First-principles data

[G0W0 from r2SCAN] Sb3Se2 [R-3m]: G0W0/r2SCAN relative band narrowing at EF = -1 %, r2SCAN+G0W0 occupied QP bandwidth = 5.67 eV, Fermi-level renormalisation factor Z from single-shot GW on r²SCAN = 0.728
[DFT (r2SCAN)] HfZnAl [Imma] (remark: the magnetic order is undecided): magnetic moment per atom = 0.0 μB/atom